Computed values

Crystal	Symmetry	Functional	Result	experimental value
vanadium monosulfide	P42/mcm, no. 132	r2SCAN+rVV10	shear modulus 54 GPa; Young's modulus 135 GPa	-
potassium superoxide	Immm, no. 71	r²SCAN	density 2.34 g/cm³; energy above competing phases -63 meV/atom; cohesive energy 3.12 eV/atom	KO2 (I4/mmm): density = 2.14 g/cm³ (calculated from lattice constants, X-ray)